Simulation summary

At the r2SCAN level, CuNb2O6 (space group P-1) shows a mean on-site force constant Φii of Cu of 187 N/m, a mean on-site force constant Φii of Nb of 557 N/m and a mean on-site force constant Φii of O of 236 N/m.
At the HSE06 + spin-orbit coupling level, n-type conduction in BaAgF5 (space group P-1) (remark: The electrons are so heavy that they may hop rather than move in bands, which the calculation assumes) shows a thermoelectric power (TEP) at 600 K with doping of 1e+18 per cubic centimetre of -823 μV/K, a thermoelectric power (TEP) at 600 K with doping of 1e+19 per cubic centimetre of -625 μV/K, a thermoelectric power (TEP) at 600 K with doping of 1e+20 per cubic centimetre of -426 μV/K and a thermoelectric power (TEP) at 600 K with doping of 1e+21 per cubic centimetre of -226 μV/K.
At the r2SCAN level, SrMg2F6 (space group P-31m) (at 600 K) shows an ω at 50% κph accumulation (100 nm grains) of 75 cm^-1 and an ω at 90% κph accumulation (100 nm grains) of 245 cm^-1.
According to HSE06 + spin-orbit coupling, holes in Zn2Sn3O8 (space group C2/m) has a thermoelectric power (TEP) at 600 K with doping of 1e+18 per cubic centimetre of 821 μV/K, a thermoelectric power (TEP) at 600 K with doping of 1e+19 per cubic centimetre of 622 μV/K, a thermoelectric power (TEP) at 600 K with doping of 1e+20 per cubic centimetre of 424 μV/K and a thermoelectric power (TEP) at 600 K with doping of 1e+21 per cubic centimetre of 230 μV/K.
According to r2SCAN, the Zn 2p core level of ZnV2O4 (space group I41/a) (reference: zinc, in space group 194) has a binding energy EB (E_VBM = 0) of 1021.50 eV, a core-level binding energy shift of -0.30 eV, an initial-state contribution to the binding energy shift of -2.02 eV and a screening contribution to the core-level shift of 1.72 eV.
At the r2SCAN+U level, Ba2NbVO6 (space group I4/mmm) shows a highest lattice vibrational frequency of 759 cm^-1, an average phonon frequency ⟨ω⟩ of 313 cm^-1, a TD derived from the average phonon frequency of 601 K, a largest phonon band gap of 86 cm^-1, a ZPVE of 58.3 meV atom⁻¹ and a specific heat capacity at constant volume cV (T = 298 K) of 0.392 J g⁻¹ K⁻¹.
At the r2SCAN level, SrSeO4 (space group P21/c) shows an εs of 8.2.
At the PBEsol level, Nb3P (space group P42/n) shows a critical temperature for superconductivity with Coulomb parameter μ* = 0.10 of 3.0 K and a critical temperature for superconductivity with Coulomb parameter μ* = 0.16 of 0.97 K.
At the r2SCAN level, AcOCl (space group P4/nmm) (at 600 K) shows an a-axis lattice thermal conductivity of 3.4 W/(m·K), a b-direction phonon thermal conductivity kph of 3.4 W/(m·K) and a lattice thermal conductivity along the c axis of 1.1 W/(m·K).
According to r2SCAN+U, BaMn2O3 (space group Immm) (remark: without LO-TO splitting) has a highest-frequency Γ mode without LO–TO splitting of 513 cm^-1.
According to r2SCAN+U, BiMnO(AsO4) (space group P-1) (at 300 K) has a lattice contribution to the thermal conductivity along a within one grain of size 100 nm of 2.1 W/(m·K), an intragranular κ_lat along the b axis (grain size 100 nm) of 2.2 W/(m·K) and a c-axis κph within one 100 nm crystallite of 2.1 W/(m·K).
At the r2SCAN level, GaO (space group P41212) shows a phonon free energy at 50 K of 63 meV atom⁻¹, a phonon free energy at 100 K of 61 meV atom⁻¹, a phonon free energy at 200 K of 50 meV atom⁻¹, a phonon free energy at 298 K of 31 meV atom⁻¹, a phonon free energy at 600 K of -63 meV atom⁻¹ and a phonon free energy at 1000 K of -243 meV atom⁻¹.